Within PBEsol + SOC, Pd6Sn2As in No. 189 is found to have an unscreened plasma energy ħω_pl of 3.9 eV, a Fermi velocity v_F (rms) of 0.71 ×10⁶ m/s, an Allen–Dynes logarithmically averaged phonon energy of 8.2 meV, an Allen–Dynes root-mean-square phonon frequency ω_2 of 12 meV, a product λ⟨ω²⟩ of electron-phonon coupling strength and mean-square phonon energy of 34 meV² and a phonon energy at 50% of the integrated e-ph coupling strength λ of 8.0 meV. Within r2SCAN + SOC, Sr2ZnHfS5 in No. 36 is found to have a S_undoped(900 K) with DOS scattering of -668 uV/K. Within r²SCAN, MgZn2Se3 in Cc is found to have an electron polaron coupling constant α of 0.502, a polaron binding energy E_pol (electron) of 17 meV, an electron-polaron mass m_pol of 0.17 mₑ, a Frohlich coupling strength for holes of 1.14, an E_b (hole polaron) of 39 meV and a hole polaron effective mass of 0.99 mₑ. Within r²SCAN, scheelite DyVO4 is found to have a highest LO frequency of the IR-active modes of 920 cm⁻¹. Within r²SCAN, Ga4SnO7 in No. 31 (T/K = 600) is found to have a wavenumber below which modes carry 50% of the heat in a polycrystal with 100 nm grains of 46 cm⁻¹ and a wavenumber below which modes carry 90% of the heat in a polycrystal with 100 nm grains of 240 cm⁻¹. blödite-type Na2Mn(SO4)2·4H2O was studied in r2SCAN+U and HSE06, where its frequency of the strongest IR mode equals 3472 cm⁻¹, its intensity of the strongest IR band equals 2604 km/mol, its sum of IR intensities equals 19306 km/mol and its highest LO frequency of the IR-active modes equals 3528 cm⁻¹. Mg2Rh4GaSn in P4/mmm was studied in PBEsol + SOC, where its dimensionless electron–phonon coupling (EPC) strength λ equals 0.06, its Σλ_ν/λ for the three lowest phonon branches (ν = 1–3) equals 23 %, its SC transition temperature (Tc) equals 0.00 K, its T_c (anisotropic) equals 0.00 K, its phonon-enhanced Sommerfeld coefficient equals 4.3 mJ/(K² mol of formula units) and its sum of the spin-up and spin-down DOS at the Fermi energy equals 0.21 per eV per atom. Within r²SCAN, Y3GaS6 in Cmc21 is found to have a centre wavenumber of the strongest Raman band of 255 cm⁻¹, an area fraction of the most intense Raman line in per cent of 7, a scattering efficiency of the most intense Raman band of 130 ×10⁻⁹ per cm per sr, a differential Raman cross section per unit volume summed over all lines of 1800 ×10⁻⁹ per cm per sr and a mean optical dielectric constant of 5.94.